- Nb_Mo+P_S complex, two substituents on neighbouring sites, in isolated free-standing monolayer 2H-MoS2: rev-vdW-DF2 (remark: a lower bound, as the guest's own compounds aren't counted; not checked against measurements) formation energy when neutral (Mo-rich, with Nb from bcc Nb and P from black P) 0.43 eV, formation energy when neutral (S-rich, with Nb from bcc Nb and P from black P) -0.91 eV
- clean AlN(10-10) surface, F atom (bonded to B) of intact adsorbed BF3, at a coverage of 1.08/nm²: HSE06 ΔSCF on r2SCAN+rVV10 geometries (remark: its lab check passed, but had no case like this; at best metastable, as a reacted form is lower; a bond of the surface opens) core-level F 1s binding energy (from the vacuum level of the adsorbate-free surface, calibrated to one measured line) 690.94 eV
- [Pb(HPO4)(H2O)4] in aqueous solution, roughly square pyramidal, singlet, ligand bound by 1 phosphoryl O, protonated at phosphoryl O; ligand, in any protonation state: phosphate: B3LYP-D4/C-PCM with no outer waters bond length from Pb to the ligand's phosphoryl O 2.325 Å, shortest bond length from Pb to water 2.600 Å, longest bond length from Pb to water 2.744 Å
- O vacancy complexed with NH near the o-HfO2(100)/a-SiO2 heterointerface, in orthorhombic HfO2, 0.3 Å from interface 1: HSE06 hybrid DFT (remark: one site in one model; shallow levels aren't counted; the passivant doesn't stay bonded at the defect; includes a wider rearrangement of the stack; a more oxidized form may be more stable; its depth differs with its charge) stable charge with the Fermi level at the VBM of orthorhombic HfO2 4 e, stable charge with the Fermi level at the CBM of orthorhombic HfO2 0.00 e
- single Ru adatom on the Ta(110) surface whose outermost layer is one-quarter Pb: RPBE (remark: not checked against measurements; the added element's arrangement is assumed) barrier for exchange with a surface atom 0.709 eV
- zinc-blende GaAs (space group F-43m), Sn on Ga's site next to a vacancy of As, charge +1, spin 1/2, about Cs symmetry, nucleus: As with 4 Ga at 2.44 to 2.48 Å, 2.48 Å from the atom with the most spin, mean of 2 alike: HSE06 hybrid DFT (remark: this charge is never the stable one; the isotropic part lacks core polarization; in a test radical the isotropic part was over 25% off the all-electron value) isotropic ⁷⁵As hyperfine coupling a 119 MHz, axial ⁷⁵As hyperfine coupling b (A∥ = a + 2b) 17.0 MHz
- B/Ir(100) adlayer system with atomic B, slab cell with a surface area of 1.19 nm²: rev-vdW-DF2 (remark: the surface itself rearranges) work function (15.9 per nm²) 5.20 eV, mean Bader charge per adsorbate (15.9 per nm²) 0.35 e, work function (20.1 per nm²) 5.06 eV, mean Bader charge per adsorbate (20.1 per nm²) 0.32 e, work function (23.5 per nm²) 5.02 eV, mean Bader charge per adsorbate (23.5 per nm²) 0.13 e
- diamond-structure Si (Fd-3m) in which O replaces 0.781% of the atoms (N_O = 3.9×10²⁰ cm⁻³), periodic impurities in the neutral charge state, lattice vectors from r2SCAN before doping, defect point group C2v, SOC off: r2SCAN meta-GGA (remark: not checked against measurements; one dopant per cell can't show mixed charge states) number of free carriers per dopant in the host's bands 0.00
- NH2* on CH2CHCHCH2-precovered Mo(110), 1.8 CH2CHCHCH2 nm⁻², slab cell with a surface area of 1.12 nm²: r2SCAN+rVV10//rev-vdW-DF2 (remark: the same calculation in rev-vdW-DF2 missed its lab check on clean surfaces; the layer has a lower arrangement that the search missed) formation energy (against NH3(g) and H2(g)) -1.38 eV, change in adsorption energy from the clean surface (positive if weaker) -0.07 eV
- pristine (-111) facet of m-ZrO2, C atom (bonded to 3 H and N; one of 6 alike) of intact adsorbed ZrCp(NMe2)3, at a coverage of 0.75/nm²: r2SCAN on r2SCAN+rVV10 geometries Bader charge of C (ground state) 0.33 e, Bader charge of C (with the core hole, counting its charge) -0.79 e, adsorbate's gain of Bader electrons with the core hole (which overstates the charge transfer) 0.15, range of the initial-state C 1s shifts over the like atoms (highest less lowest) 0.38 eV
- rhombohedral perovskite AlLaO3, La-site Ga: r2SCAN with HSE06 band edges highest stable charge 2 e, lowest stable charge -2 e
- decomposition of SiH2I2* to SiHI2* + H* over Co/Si-terminated CoSi(100) in the presence of preadsorbed atomic chlorine (8.5 atoms/nm²), slab cell with a surface area of 1.17 nm²: rev-vdW-DF2 (remark: the layer rearranges into a higher form than its reference, and a lower one may exist) Si-H distance in the transition state (breaking bond) 2.31 Å, magnitude of the transition state's imaginary frequency (rigid slab) 428 cm-1, net Bader charge on the adsorbate in the transition state -0.04 e, zero-point correction to the forward barrier -0.07 eV
- α-cristobalite SiO2(101) with 4.9 Q³ silanols/nm², Sb atom (in C6H18BiClSbSi2; bonded to 2 Si and Bi) of the adsorbed product of the step O-BiCl2* + Sb(SiMe3)3 → O-BiCl(Sb(SiMe3)2)* + SiMe3Cl (earlier: BiCl3 binds at O-H and loses Cl as HCl), at a coverage of 0.61/nm²: r2SCAN ΔSCF on r2SCAN+rVV10 geometries (remark: not checked against measurements; the product may have lower forms) initial-state part of the Sb 3d5/2 shift (relative to Sb bonded to 3 Si in gaseous Sb(SiMe3)3) 1.00 eV
- zinc-blende GaP (space group F-43m), P on Ga's site, charge -1, spin 1/2, about C3v symmetry, nucleus: Ga with 4 P at 2.35 to 2.36 Å, 6.93 Å from the atom with the most spin, mean of 3 alike: r2SCAN on HSE06 geometries (remark: rough, as it's sensitive to the k-mesh; the isotropic part lacks core polarization; in a test radical the isotropic part was over 25% off the all-electron value) isotropic ⁶⁹Ga hyperfine coupling a 23.5 MHz, axial ⁶⁹Ga hyperfine coupling b (A∥ = a + 2b) 1.10 MHz
- As substituting for Ga near the interface of Al2O3 with the cation-terminated In0.5Ga0.5As(001) surface, 0.6 Å into the In0.5Ga0.5As from interface 1, the upper cation-terminated (001) face of In0.5Ga0.5As against Al2O3, at a site bonded to 2 As + 2 O, Fermi level at the VBM of In0.5Ga0.5As, against grey As and α-Ga: HSE06 hybrid DFT (remark: one site in one model; not converged with the cell's size; a hybrid's energy for a metal is a doubtful reference; not checked against measurements) formation energy (charge +1) 1.61 eV, formation energy (charge 0) 1.88 eV
- fluorinated wz-ZnO(10-10), 11.9 F nm⁻², ligand transfer F* + TaCl5 → Cl* + TaFCl4, which hands Cl to a top Zn atom (originally bonded to 4 F and 1 O), 1.34 nm² slab cell: ωB97M-V//r2SCAN+rVV10 (remark: r2SCAN+rVV10 missed its lab check on barriers; a higher saddle may lie on the way; a lower path may exist; a more strongly bound state lies off this path; the surface is metastable, as it has a lower form) overall barrier (largest rise from any state to a later one, desorption included) 1.27 eV
- monoclinic HfO2 (space group P21/c), Y on Hf's site next to interstitial H, net spin 1 μB at charge -1 and 0 μB at charge -2, in a metastable form at charge -2: DD-r2SCAN (remark: one charge is never the lowest (negative U); a lower electronic state was found; the pair isn't bound at some charges; such barriers missed their lab check, and real ones can be far lower) classical capture barrier from the configuration-coordinate curves (electron capture at charge -1) 0.07 eV, Marcus capture barrier (electron capture at charge -1) 0.08 eV
- Al(CH3)F2 adsorbed on Pt(111): rev-vdW-DF2 (remark: this method missed its lab check; a bond is so stretched that an adsorbate may be little more than its pieces) adsorption energy (negative if bound) -1.76 eV, formation energy (against Al(s), CH4(g), HF(g) and H2(g)) -3.81 eV
- S diffusion along the coincidence interface of Ir(111) with Si-terminated 3C-SiC(111), matched at 4:3 surface cells, rotated by 30°, SiC strained by 1.9% and 1.9%: GGA-PBEsol (remark: the same calculation in r2SCAN missed its lab check; an idealized interface) migration barrier of the pair of substitutional S and a vacancy on Ir sites (along [-101]) 2.44 eV, migration barrier of the pair of substitutional S and a vacancy on Ir sites (along [1-21]) 2.44 eV, migration barrier of the S interstitial or interstitialcy (along [-101]) 1.78 eV, migration barrier of the S interstitial or interstitialcy (along [1-21]) 1.78 eV
- amorphous Ga-Zn oxide (Ga:Zn = 5:1), O atom (neighbours Ga at 1.83 Å (which has 4 O), Ga at 1.91 Å (4 O), Zn at 2.00 Å (5 O); 2.59 Å from the defect) at an O vacancy (charge 0; the missing O was bonded to 3 Ga; nearest metals Ga at 1.5 Å, Ga at 1.8 Å, Ga at 2.4 Å, Zn at 3.2 Å and Ga at 3.5 Å): r2SCAN with half a core hole (remark: such values missed their lab check; a learned potential made the glass) shift of the onset of the O K-edge absorption (relative to the same atom without the defect) -0.10 eV, shift of the centroid of the O K-edge absorption (relative to the same atom without the defect) -0.39 eV
- amorphous 2:1:2 indium-gallium-zinc oxide, O atom (bonded to 1 In, 1 Ga and 1 Zn at 1.86 to 2.08 Å), defect-free, melt-quenched sample 5: r2SCAN with semicore states (remark: such values missed their lab check; a learned potential made the glass) quadrupole coupling C_Q of ¹⁷O 5.82 MHz
- AlRh (space group Pm-3m, no. 221), Zn diffusing by the vacancy mechanism, Rh-site species + V_Rh pair, chemical-potential range cut off by elemental precipitation or spontaneous vacancies, stability against other compounds not imposed: RPBE on r2SCAN geometries (remark: the same calculation in r2SCAN missed its lab check; an upper bound; diffusion in real samples may be far faster) activation energy of diffusion with equilibrium vacancies (Rh-rich) 4.61 eV, activation energy of diffusion with equilibrium vacancies (Al-rich) 3.03 eV
- InGaZnO4 (amorphous), O atom (bonded to 2 In and 1 Ga; 3.38 Å from the defect) at an O vacancy with one H 2.6 Å away (charge -1; as H on metal; the missing O was bonded to 1 In, 1 Ga and 1 Zn; the metals nearest to the vacant site are In at 1.5 Å, Ga at 1.6 Å, Ga at 2.6 Å, Ga at 3.5 Å and Ga at 3.6 Å): r2SCAN meta-GGA (remark: not checked against measurements; a learned potential made the glass; the structure isn't a minimum in HSE06; metals trap two of the electrons, and in HSE06 such forms are almost never as stable as charge +1; without the cell's charged background, about 0.2 eV higher per unit of positive charge; with the core hole its sign may differ) initial-state O 1s binding-energy shift (relative to its element's mean in the defect-free film) -0.63 eV, initial-state O 1s binding-energy shift (relative to the same atom without the defect) -0.36 eV
- amorphous 5:1:6 indium-gallium-zinc oxide, Zn atom (bonded to 4 O; 2.35 Å from the defect) at interstitial H (charge -1; as H on metal; nearest metals Zn at 1.6 Å, In at 2.0 Å, Zn at 2.4 Å, Zn at 2.6 Å and Zn at 3.2 Å): r2SCAN meta-GGA (remark: not checked against measurements; a learned potential made the glass; usually not the lowest form at this charge; includes a lasting rearrangement of the glass; without the cell's charged background, about 0.2 eV higher per unit of positive charge; with the core hole its sign may differ) initial-state Zn 1s binding-energy shift (relative to its element's mean in the defect-free film) -0.30 eV, initial-state Zn 1s binding-energy shift (relative to the same atom without the defect) -0.24 eV